DFT results

- WC-type tantalum carbide, $\mathrm{Mo_{Ta}}$ defect, 1 in every 18 substituted: LDA D(E) averaged from about 0.4 eV below to about 0.4 eV above E$_{F}$ 0.692 states/eV per atom
- Ag$_{2}$Au$_{2}$PdSb (#115), $\mathrm{Cd_{Ag}}$ defect (next to 4 Au and 4 Pd), 25% Cd doping: r2SCAN D(E) averaged from about 0.4 eV below to about 0.4 eV above E$_{F}$ 0.400 states/eV per atom
- InBiSe$_{3}$, $\mathrm{Ga_{In}}$ defect in a sheet, at an equibiaxial in-plane strain of -0.8%, 1 of every 7 replaced: LDA (remark: doubtful) EA 5.12 eV
- Cs2Ga2Cl3F3 (R3m): HSE06 calculated band gap 4.17 eV
- Ge$_{3}$Si$_{3}$N$_{8}$ (#174), neutral $\mathrm{H_{i}}$ defect, supercell of 28 atoms: PBEsol calculated width of the largest electronic gap close to E$_{F}$ 3.234 eV, calculated HOMO-LUMO gap 0.000 eV
- Ir$_{3}$WO$_{8}$ (#65), neutral $\mathrm{H_{i}}$ defect, supercell of 24 atoms: r2SCAN+rVV10 D(E) averaged from about 0.4 eV below to about 0.4 eV above E$_{F}$ 0.377 states/eV per atom
- zincblende SnGe: r2SCAN K$_{0}$ 55 GPa
- palladium silicide (#139), $\mathrm{Au_{Pd}}$ defect, +1.5% biaxial strain in the (001) plane, 1/16 doping: PBEsol a-axis length 4.062 angstrom, unit-cell edge length c 5.545 angstrom, avg. dopant–NN distance (10 neighbors) 2.707 angstrom, change in cell volume per atom 0.180 %